Simulation summary

[DFT-HSE06] theta-alumina (No. 12), V(O), charge +1, spin 1/2, on the O site with 3 Al at a mean 1.83 Å, about Cs symmetry, nucleus: O with 3 Al at 1.75 to 1.89 Å, 3.18 Å from the atom with the most spin, mean of 2 alike (remark: this charge is never the stable one): ¹⁷O A-tensor eigenvalue of smallest magnitude = -8.25 MHz, principal component of A(¹⁷O) with the second-largest magnitude = -8.35 MHz, largest-magnitude principal value of the ¹⁷O hyperfine tensor = -15.1 MHz, core correction A1c to the ¹⁷O Fermi-contact hyperfine coupling = 1.56 MHz
[DFT-HSE06] monoclinic hafnium oxide, Fe(i), charge -1, spin 1/2, about C1 symmetry, nucleus: O with 3 Hf at 2.05 to 2.15 Å, 2.77 Å from the atom with the most spin: ¹⁷O A-tensor eigenvalue of smallest magnitude = -11.9 MHz, principal component of A(¹⁷O) with the second-largest magnitude = -12.2 MHz, largest-magnitude principal value of the ¹⁷O hyperfine tensor = -22.3 MHz, core correction A1c to the ¹⁷O Fermi-contact hyperfine coupling = 2.15 MHz
[DFT-HSE06] alpha-quartz silica (No. 154), V(Si), charge -1, spin 1/2, about C1 symmetry, nucleus: O with 2 Si at 1.60 to 1.78 Å, part of the defect, 3.0 Å from the atom with the most spin (remark: this charge is never the stable one): ¹⁷O A-tensor eigenvalue of smallest magnitude = 0.47 MHz, principal component of A(¹⁷O) with the second-largest magnitude = -0.55 MHz, largest-magnitude principal value of the ¹⁷O hyperfine tensor = 0.57 MHz, core correction A1c to the ¹⁷O Fermi-contact hyperfine coupling = 0.01 MHz